DFT results

crystal; space group; system; lab value; theory; calculated smallest direct gap [eV]
rhombohedral tellurium(VI) oxide (TeO3); R-3c, no. 167; pressure: 10 GPa; -; GW (G₀W₀@PBE); 3.062
orthorhombic N3PSi; Amm2, no. 38; -; -; LDA; 1.291
hexagonal Mo3S8W; P-6m2, no. 187; +1% equibiaxial strain in (0001); -; optB88-vdW; 1.465
monoclinic As3Ga8P5; Pm, no. 6; +1% equibiaxial strain in (100); -; LDA; 0.664
monoclinic Ge3SSe3Sn; Pm, no. 6; under uniaxial strain of +2.4% in the [010] direction; -; HSE06@PBE; 1.268
anatase-type tin(IV) oxide; -; under uniaxial strain of -3% in the [110] direction; SnO2 (P42/mnm): band gap 3.5 eV (n-type electrode); GW (G₀W₀@PBE); 3.398
monoclinic NbO5Ta; P2/m, no. 10; -; -; HSE06@PBE; 3.819
monoclinic Cd2MgO6Zn3; Cm, no. 8; pressure: 10 GPa; -; HSE06@PBE; 2.214